{"compound": "AlRhLu", "space_group": "Pnma, #62", "method": "r2SCAN meta-GGA", "ħω of the lowest plasmon [eV]": 15.07, "width of the hyperbolic region [eV]": 0.00}